DFT results

We ran r2SCAN+rVV10 on PdNi2B in Cmcm and found that its formation energy is -0.21 eV per atom.
We ran r2SCAN+rVV10 on Al3Sc6In2GaN12 in P-1 and found that its computed band gap is 1.75 eV.
We ran PET-OMAD-S+D3(BJ) (machine-learned potential) on Sb6S3Se2Te4 in Cm and found that its volume is 26.4 Å³ per atom.
When a Ti-on-vanadium substitution (5-fold site) in barium divanadate in P-1 (1/8 substitution) is calculated with DFT-HSE06, the lattice constant a is 7.141 Å, the lattice constant b is 7.410 Å, the lattice constant c is 7.628 Å, the mean distance from the doped site to its 5 nearest neighbours is 1.894 Å and the change in volume per atom is 0.554 %.